compound	case	theory	remark	result
anatase TiO$_2$(001) ALD starting surface with 4.7 terminal hydroxyls (OH) per nm²	reaction O-H* + Sn(NMe2)4 → O-Sn(NMe2)3* + HNMe2 (first ligand exchange), 1.28 nm² slab cell	r2SCAN+rVV10	this method missed its lab check on barriers; a barrierless path may exist; a higher saddle may lie on the way; other bonds change too; the saddle covers only a later part of the step; the saddle covers only part of the step	ΔE‡_rev (adsorbed products) 0.62 eV
a Si dangling bond (backed by two O and one Si) near the interface of SiO2 on Si0.75Ge0.25(110) strained to Si	1.4 Å into the amorphous SiO2 from interface 1, total charge 0, reaction: Si-H + HCl → Si-Cl + H2	RPBE	one path at one site in one model; the products have a lower arrangement; not checked against measurements	E$_{TS}$ − E$_{FS}$ 1.54 eV; energy change of the reaction (products minus reactants) -0.28 eV
regular Si-O bond in the near-interface region of SiO$_2$ on the polar surfaces of Al$_{0.25}$Ga$_{0.75}$N	1.4 Å into the amorphous SiO2 from interface 2, the N face, (000-1), of Al0.25Ga0.75N against SiO2, total charge 0, reaction: Si-O + H2 → Si-H + H-O	DFT-r2SCAN	one path at one site in one model; the bonds that change differ from those named; the products have a lower arrangement; not checked against measurements	E$_{TS}$ − E$_{FS}$ 1.14 eV
S vacancy near the interface of amorphous HfO$_2$ on single-layer WS$_2$	1.5 Å into the monolayer WS2 from interface 2, total charge +1, reaction: H in the S vacancy → the vacancy + H on a nearby anion	HISS	one path at one site in one model; the products have a lower arrangement; not checked against measurements	E$_{TS}$ − E$_{FS}$ 2.79 eV; energy change of the reaction (products minus reactants) -0.83 eV
H-Ge(111) surface with each top Ge atom singly terminated	etch step (*Ge)GeF3 + HF(g) + NH3(g) → *GeH + GeF4(g) + NH3(g) (HF breaking the last Ge-Ge back bond, with NH3 as the proton's relay; once the site has reacted with 2 HF), periodic slab with a lateral area of 1.25 nm²	RPBE//r2SCAN+rVV10	r2SCAN+rVV10 missed its lab check on barriers; a higher saddle may lie on the way; a lower path may exist; may include the relief of strain in an etched pit; the saddle covers only a later part of the step; the saddle covers only part of the step	ΔE‡_rev (adsorbed products → TS) 0.32 eV
Si(111) capped by a monolayer of F, one on each topmost Si	etch step (*Si)3SiF + NF3(g) → (*Si)2SiF2 + *Si(NF2) (NF3 breaking the Si-Si back bond), lateral cell area of 1.15 nm²	rev-vdW-DF2//r2SCAN+rVV10	r2SCAN+rVV10 missed its lab check on barriers; a lower path may exist; a structure isn't fully relaxed; its electronic state is in doubt; the path was followed in a higher electronic state; the saddle covers only part of the step	activation energy of the reverse reaction, measured from an intermediate 1.27 eV
GaN(10-10), with one NH2 on each top Ga and one H on each top N	etch step *Ga + *NH2 + HCl(g) + H2O(g) → *Ga-Cl + H2O(g) + NH3(g) (HCl turning NH2 into NH3, with H2O as the proton's relay), 0.99 nm² cell	HSE06-D3(BJ)//r2SCAN+rVV10	not checked against measurements; a higher saddle may lie on the way; a lower path may exist; the saddle covers only a later part of the step; the saddle covers only part of the step	ΔE‡_rev (adsorbed products → TS) 1.06 eV
hexagonal wurtzite ZnO(0001) surface hydroxylated with 5.6 bridge-bonded OH per nm²	reaction O-H* + SiH(NMe2)3 → O-SiH(NMe2)2* + HNMe2 (first ligand exchange), 1.08 nm² slab cell	rev-vdW-DF2//r2SCAN+rVV10	r2SCAN+rVV10 missed its lab check on barriers; a higher saddle may lie on the way; the polar slab has an unscreened field	reverse barrier (largest rise from a minimum to a saddle) 0.22 eV
hydroxylated α-Al$_2$O$_3$(0001) with 5.1 terminal and 5.1 bridging OH per nm²	etch step *Al + *OH + HCl(g) + H2O(g) → *Al-Cl + H2O(g) + H2O(g) (HCl turning OH into H2O, with H2O as the proton's relay), periodic slab with a lateral area of 1.37 nm²	rev-vdW-DF2//r2SCAN+rVV10	not checked against measurements; a higher saddle may lie on the way; the saddle covers only a later part of the step; the saddle covers only part of the step	ΔE‡_rev (adsorbed products → TS) 0.23 eV
Si$_4$O$_5$N$_2$ on (001) silicon	Si dangling bond (backed by three Si, a model of the Pb1 centre) near the interface, 1.0 Å into the Si from interface 2, total charge 0, reaction: Si-F → bare Si + F in a nearby bond	RPBE	one path at one site in one model; the bonds that change differ from those named; may include a change elsewhere in the stack; the end is hardly a minimum; the products have a lower arrangement; not checked against measurements	E$_{TS}$ − E$_{FS}$ 0.00 eV; energy change of the reaction (products minus reactants) 2.20 eV
F/NH-terminated β-Si$_3$N$_4$(0001) (6.0 F/nm², 6.0 NH/nm²)	etch step (*N)2SiF2 + HCl(g) → (*N)SiClF2 + *NH (HCl breaking the Si-N back bond; once the site has reacted with 1 HF; the site also has a dative bond to *NH2), periodic slab with a lateral area of 1.50 nm²	rev-vdW-DF2//r2SCAN+rVV10	r2SCAN+rVV10 missed its lab check on barriers; other bonds change too	E$_a$ (reverse) 2.82 eV
2×2 Al adatom structure of clean AlN(000$\bar{1}$)	reaction Al(CH3)3(g) → Al(CH3)2* + CH3* (dissociative adsorption; Al(CH3)2 goes to the N rest atom and CH3 to the Al adatom) at an adatom and the nearest rest atom (bare Al and bare N), 1.00 nm² slab cell	RPBE//r2SCAN+rVV10	r2SCAN+rVV10 missed its lab check on barriers; other bonds change too	energy barrier of the reverse step 2.54 eV